First-principles data

Task: estimate the r2SCAN result for tetragonal CeRh2Si2 (I4/mmm).
Answer: unscreened Drude plasma frequency ħω_p 2.30 eV, lowest principal unscreened plasma frequency 2.17 eV, lowest plasmon energy 15.28 eV, plasmonic figure of merit −ε′/ε″ at 633 nm 0.16, percentage of solar radiation absorbed by an opaque slab 43 % and visible transmittance T_vis at a film thickness of 10 nm 30 %

Q: What does r2SCAN give for monoclinic Ca8ZnGa2 (C2/m)?
A: The unscreened Drude plasma frequency ħω_p is 1.84 eV, the lowest principal unscreened plasma frequency is 1.29 eV, the lowest plasmon energy is 10.41 eV, the plasmonic figure of merit −ε′/ε″ at 633 nm is 0.47, the percentage of solar radiation absorbed by an opaque slab is 41 % and the visible transmittance T_vis at a film thickness of 10 nm is 35 %.